At the r²SCAN+rVV10 level, a surface Zn atom (bonded to 3 O, and to O of the adsorbate; 1.5 Å below the adsorbate-free surface's top heavy atom) beside intact adsorbed AlMe2(OiPr) on bare, unpassivated amorphous InGaZnO4 (coverage 0.86 per nm²) (remark: one small patch, and a learned potential made the glass) shows a shortest bond length Zn-O of 1.91 Å, a longest bond length Zn-O of 2.09 Å and a bond length Zn-O (to the adsorbate) of 1.96 Å.